Crystal	Space group	Theory	Vibrational free energy at 50 K [meV atom⁻¹]	Vibrational free energy at 100 K [meV atom⁻¹]	Vibrational free energy at 200 K [meV atom⁻¹]	Vibrational free energy at 298 K [meV atom⁻¹]	Vibrational free energy at 600 K [meV atom⁻¹]	Vibrational free energy at 1000 K [meV atom⁻¹]
P-copper tungsten sulfide	-	r2SCAN+rVV10	41	38	21	-6	-127	-346
Sr₂H₃I	P3̄m1, No. 164	r²SCAN	82	78	62	40	-61	-247